Computed values

* OH-terminated amorphous HfO₂ (6.7 OH nm⁻²), N atom (bonded to 2 C, and to Hf of the surface) of intact adsorbed imidazole, surface concentration Γ = 0.84 nm⁻²: r2SCAN on r2SCAN+rVV10 geometries (remark: one small patch, and a learned potential made the glass) ground-state QTAIM charge of N -1.33 e, Bader charge on core-ionised N, counting the hole's positive charge -1.18 e, Bader electrons gained by the adsorbate upon core-hole creation (overestimates the charge transfer) 0.16
* reaction TaFCl₂⁺(g) → TaCl₂⁺(g) + F(g): ωB97M-V//ωB97X-D3(BJ) (remark: not checked against measurements) energy of dissociation at 0 K 6.41 eV
* peracetic acid oxidation of the Si–H bond of the Si model cluster Si(SiH₃)₂(OH)–H in aqueous solution, 3 additional explicit water molecules, 1 M etchant, stepwise oxidation: ωB97M-V/SMD//B3LYP-D4 (remark: this method missed its lab check) ΔG(separated reactants → product complex) at 25 °C -423.3 kJ mol⁻¹
* zinc blende Al0.83Sc0.17N with Gd on 8.33% of the cation sites, stress-free, one quasi-random Al36Sc8Gd4N48 cell: DFT (r2SCAN) (remark: not checked against measurements) a 4.532 Å
* amorphous 5:1:6 indium-gallium-zinc oxide, O atom (bonded to 1 In, 1 Ga and 1 Zn; 1.63 Å from the defect) at interstitial H (charge +1; as a hydroxyl; nearest metals Zn at 2.4 Å, Zn at 2.5 Å, In at 2.5 Å, Zn at 2.5 Å and Ga at 2.6 Å): HSE06 on r2SCAN geometries (remark: such values missed their lab check; a learned potential made the glass) oxygen-17 quadrupolar coupling C_Q 3.89 MHz
* the reaction Ta(N(CH3)2)2* → Ta(CH3NCH2)(N(CH3)2)* + H* on Si-terminated TaSi2(10-12): harmonic transition-state theory on RPBE//rev-vdW-DF2 (remark: the barrier may be too low, as DFT didn't follow the whole path) log10 of the forward rate constant in s⁻¹ at 200 °C -0.6, log10 of the forward rate constant in s⁻¹ at 300 °C 1.7, log10 of the forward rate constant in s⁻¹ at 400 °C 3.3, log10 of the site-normalized backward rate constant in s⁻¹ at unit coverages, 300 °C 4.7
* gas-phase reaction W(NtBu)2H(NMe2) → W(NtBu)2 + HNMe2: PBE0-D3(BJ) size of the imaginary frequency along the reaction coordinate at the transition state 1087 cm^-1, transition-state W-H bond length (bond being broken) 1.872 Å, transition-state W-N bond length (bond being broken) 2.060 Å, r‡(N···H), forming 1.275 Å
* COS on clean Cu(111), 1.14 intact molecules per nm²: vdW-DF2 (remark: the same calculation in r2SCAN+rVV10 missed its lab check; at best metastable, as a reacted form is lower in r2SCAN+rVV10) adsorption energy (negative if bound) -0.22 eV
* gas-phase ligand exchange MoCp(CO)2(NO) + AlH3 → MoH(CO)2(NO) + AlH2Cp: r2SCAN-D4//ωB97X-D3(BJ) (remark: not checked against measurements; one step's saddle wasn't found in DFT) singlet TS enthalpy at 298 K with respect to the isolated reactants (step 1 of 2) 21.0 kJ mol⁻¹
* fluorine substituting for oxygen in amorphous indium gallium zinc oxide (In:Ga:Zn = 3:1:2), site: O, original coordination: 3 In (2.07, 2.13, 2.15 Å), Fermi level: CBM, reference states: ½F₂ and ½O₂: DD-PBE0 (remark: a learned potential made the glass; not checked against measurements; one site in one model; the ion has left its site, so it's more like an interstitial near a neutral vacancy) energy required to form the defect in charge state -1 -0.16 eV
* aqueous oxidation of the Si-Si bond of SiH-Si at a corner of a ten-atom cage cut from silicon and capped with H, as on a (111) face (a cluster model of silicon) by peracetic acid, one-step oxidation, [etchant] = 1 M, 3 extra explicit H2O: ωB97M-V/C-PCM//B3LYP-D4 (remark: this method missed its lab check) ΔG‡(25 °C, largest rise from reactants or any earlier minimum) 140.1 kJ mol⁻¹, common logarithm of the transition-state theory (TST) rate per bond per second in 1 molar etchant at 25 °C -11.8
* an O vacancy with added S near the interface of amorphous HfO2 on amorphous InGaZnO4, 0.8 Å into the amorphous InGaZnO4 from interface 1: hybrid DFT (HSE06) (remark: one site in one model; shallow levels aren't counted; the passivant doesn't stay bonded at the defect; includes a wider rearrangement of the stack) thermodynamically stable charge state with EF at the valence band maximum of amorphous InGaZnO₄ 4 e, defect charge state with the Fermi level at the conduction band edge of amorphous InGaZnO₄ 0.00 e